{"formula": "Si(100)-(2×1), with one Cl on each dimer atom", "case": "F atom (bonded to Hf; F-Hf 1.88 Å; one of 3 alike) of intact adsorbed HfF4, coverage 0.85 per nm²", "xc": "r²SCAN on r²SCAN+rVV10 geometries", "remark": "at best metastable, as a reacted form is lower", "ground-state partial charge on F from Bader analysis [e]": -0.67, "Bader atomic charge q(F) in the core-hole final state, hole charge counted [e]": 0.06, "change in adsorbate Bader electron population from the ground state to the core-hole state (overestimates electron transfer)": 0.12, "range of initial-state F 1s core-level shifts among like atoms (max − min) [eV]": 0.16}
{"formula": "Ru", "sg": "P63/mmc", "case": "interstitial F at the coherent twin boundary on (10-12)", "xc": "r2SCAN", "fluorine Bader net charge at the most energetically favourable site within the fault [e]": -0.72, "nearest-neighbour distance of F at the lowest-energy site in the fault [angstrom]": 2.055, "Bader charge of F far from the fault [e]": -0.70, "F nearest-neighbour distance far from the fault plane [angstrom]": 1.941, "relaxation volume far from the fault [Å^3]": 13.2}
{"formula": "bare anatase-phase TiO2 (101) substrate", "case": "F atom (bonded to Ti of the surface) of reacted F2 (split into 2 × F (on Ti)), coverage = 0.86/nm2", "xc": "r²SCAN on r²SCAN+rVV10 geometries", "remark": "other products may be lower", "ground-state partial charge on F from Bader analysis [e]": -0.59, "Bader atomic charge q(F) in the core-hole final state, hole charge counted [e]": 0.05, "change in adsorbate Bader electron population from the ground state to the core-hole state (overestimates electron transfer)": 0.36}
{"formula": "orthorhombic Hf0.5Zr0.5O2 between W(001) electrodes with 6.0 more O per nm²", "case": "added F atom (bonded to 2 Hf at 2.23 to 2.45 Å and 1 W at 2.31 Å; 1.9 Å into the orthorhombic Hf0.5Zr0.5O2 from the electrode's outer plane that the polarization points away from) at F on O's site (1.9 Å into the orthorhombic Hf0.5Zr0.5O2 from the electrode's outer plane that the polarization points away from) in a stack", "xc": "r2SCAN", "remark": "one small model of the interface; the stack has a lower, rebuilt form", "Bader partial charge q of fluorine (ground state) [e]": -0.82, "number of extra electrons on the core-ionised atom in bands within approximately 1 eV of the Fermi level": 0.00}